Calculated properties

Crystal	System	Theory	Remark	Electronic reaction energy [eV]	Reaction free energy with each gas at 1 bar (200 °C) [eV]	Reaction free energy with each gas at 1 bar (300 °C) [eV]	Reaction free energy with each gas at 1 bar (400 °C) [eV]
reaction 3/2 Co(s) + O2(g) → 1/2 Co3O4(s)	-	optB88-vdW//rev-vdW-DF2	not checked against measurements	-4.46	-3.46	-3.26	-3.07
the reaction Pt(CH3)3Cp(g) + 5/2 SiH2Cl2(g) → PtSi(s) + CpH(g) + 3/2 SiCl2(g) + 3/2 C2H4(g) + 5/2 H2(g) + 2 HCl(g)	-	rev-vdW-DF2	this method missed its lab check, putting depositions too far uphill	2.36	-1.14	-1.77	-2.41
the reaction 3/2 [NiCl2]2(g) + SiCl4(g) + 5 H2(g) → Ni3Si(s) + 10 HCl(g)	-	optB88-vdW//rev-vdW-DF2	this method missed its lab check, putting depositions too far uphill	-0.72	-2.06	-2.34	-2.62
reaction Rh(acac)(cod)(g) + 11 NH3(g) → Rh(s) + 11 HCN(g) + 2 CO(g) + 41/2 H2(g)	acac: acetylacetonate, cod: 1,5-cyclooctadiene	optB88-vdW//rev-vdW-DF2	this method missed its lab check, putting depositions too far uphill	26.00	7.03	4.09	1.10
reaction 3 Mo(C6H6)2(g) + 6 SiH2I2(g) → Mo3Si(s) + 6 C6H6(g) + SiI4(g) + 4 SiI2(g) + 6 H2(g)	-	RPBE//rev-vdW-DF2	this method missed its lab check, putting depositions too far uphill	-1.89	-7.41	-8.49	-9.57
the reaction WCl5(g) + 9/2 SiH3N(CH3)2(g) → WSi2(s) + 9/2 HN(CH3)2(g) + 5/2 SiCl2(g) + 9/2 H2(g)	-	r²SCAN+rVV10//rev-vdW-DF2	this method missed its lab check, putting depositions too far uphill	0.79	-2.71	-3.44	-4.16
reaction Ru(cymene)(chd)(g) → Ru(s) + 21/2 C(s) + 11/2 CH4(g)	chd: 1,3-cyclohexadiene, cymene: p-cymene	rev-vdW-DF2	this method missed its lab check, putting depositions too far uphill	-5.54	-8.63	-9.20	-9.75
reaction Ir(acac)3(g) + Al(C2H5)3(g) → IrAl(s) + 3 CH2CCHCCH(g) + 3 C2H4(g) + 6 H2O(g)	acac: acetylacetonate	optB88-vdW//rev-vdW-DF2	this method missed its lab check, putting depositions too far uphill	11.87	3.20	1.56	-0.06
reaction Ru(dmbd)(CO)3(g) + 5/4 CH3OH(g) → Ru(s) + 5/4 dmbd(g) + 3/2 CO2(g) + 5/4 HCHO(g)	dmbd: 2,3-dimethylbutadiene	RPBE//rev-vdW-DF2	this method missed its lab check, putting depositions too far uphill	0.33	-0.84	-1.05	-1.26
reaction TaI5(g) + 2 SiCl4(g) + 13/2 H2(g) → TaSi2(s) + 8 HCl(g) + 5 HI(g)	-	rev-vdW-DF2	this method missed its lab check, putting depositions too far uphill	7.89	5.05	4.49	3.93
reaction Mo(N(CH3)2)4(g) + 2 SiH(CH3)3(g) → Mo(s) + 2 Si(CH3)3(N(CH3)2)(g) + 2 HN(CH3)2(g)	-	optB88-vdW//rev-vdW-DF2	this method missed its lab check, putting depositions too far uphill	-2.13	-2.70	-2.86	-3.01
reaction 1/2 RuSi(s) + SiHCl3(g) → 1/4 Ru2Si3(s) + 3/4 SiCl4(g) + 1/2 H2(g)	-	optB88-vdW//rev-vdW-DF2	not checked against measurements	-0.15	-0.21	-0.22	-0.23
reaction Ir(CH2CHCHCH2)Cp(g) + 9 HCOOH(g) → Ir(s) + 18 CO(g) + 29/2 H2(g)	-	RPBE//rev-vdW-DF2	this method missed its lab check, putting depositions too far uphill	17.49	-1.16	-4.26	-7.39
reaction Ti(N(CH3)2)3Cp(g) + 1/2 [AlCl3]2(g) + 7/2 H2(g) → TiAl(s) + CpH(g) + 3 HN(CH3)2(g) + 3 HCl(g)	-	rev-vdW-DF2	this method missed its lab check, putting depositions too far uphill	5.12	3.65	3.29	2.94
reaction Mo((CH3)3CN)2(N(CH3)2)2(g) + 2 SiH3CH3(g) → MoSi2(s) + 2 CH3C(CH2)CH3(g) + 2 CH3NCH2(g) + 2 HCN(g) + 7 H2(g)	-	optB88-vdW//rev-vdW-DF2	this method missed its lab check, putting depositions too far uphill	6.84	-0.80	-2.12	-3.46
the reaction 5 Al(C2H5)3(g) + TaI5(g) → Ta(s) + 5 Al(C2H5)2I(g) + 5/2 C2H4(g) + 5/2 C2H6(g)	-	RPBE//rev-vdW-DF2	this method missed its lab check, putting depositions too far uphill	-2.38	-5.17	-5.73	-6.27
the reaction ScCp3(g) + 6 [AlH(CH3)2]2(g) → Al3Sc(s) + 3 AlCp(g) + 6 Al(CH3)3(g) + 3 H2(g) + 6 CH4(g)	-	optB88-vdW//rev-vdW-DF2	this method missed its lab check, putting depositions too far uphill	4.35	-2.64	-4.07	-5.47
the reaction 11 Al(CH3CH(CH2)CH3)3(g) + 2 Rh(C2H4)2Cp(g) → Rh2Al9(s) + 2 AlCp(g) + 33 CH3C(CH2)CH3(g) + 4 C2H4(g) + 33/2 H2(g)	-	optB88-vdW//rev-vdW-DF2	this method missed its lab check, putting depositions too far uphill	20.47	-14.40	-20.61	-26.84
reaction 23 Mo(s) + Mo(CH2CHCHCH2)3(g) → 12 Mo2C(s) + 9 H2(g)	-	RPBE//rev-vdW-DF2	this method missed its lab check, putting depositions too far uphill	-5.24	-11.89	-12.82	-13.80
the reaction 3 RhCl(PF3)2(g) + 11/2 SiH3CH3(g) → Rh3Si4(s) + 6 PF3(g) + 3/2 SiCl2(g) + 33/4 H2(g) + 11/2 CH3(g)	-	RPBE//rev-vdW-DF2	this method missed its lab check, putting depositions too far uphill	6.58	-2.57	-4.21	-5.85
the reaction IrSi(s) + SiHCl3(g) → 1/4 Ir4Si5(s) + 3/4 SiCl4(g) + 1/2 H2(g)	-	RPBE//rev-vdW-DF2	not checked against measurements	-0.05	-0.10	-0.10	-0.11
reaction Ni(iPr-dad)2(g) + 2/3 Si3H8(g) → NiSi2(s) + iPr-dad(g) + CH3CHCH2(g) + CH2CCH2(g) + 2 HCN(g) + 14/3 H2(g)	iPr-dad: 1,4-diisopropyl-1,4-diazabutadiene	rev-vdW-DF2	this method missed its lab check, putting depositions too far uphill	4.96	-1.56	-2.73	-3.89
reaction Ti(N(CH3)2)4(g) + 2 SiH2I2(g) → TiSi2(s) + 4 CH3NCH2(g) + 2 H2(g) + 4 HI(g)	-	RPBE//rev-vdW-DF2	this method missed its lab check, putting depositions too far uphill	6.43	1.15	0.22	-0.71
reaction TaF5(g) + H2(g) + NH3(g) → TaN(s) + 5 HF(g)	-	RPBE//rev-vdW-DF2	this method missed its lab check, putting depositions too far uphill	4.09	2.96	2.72	2.48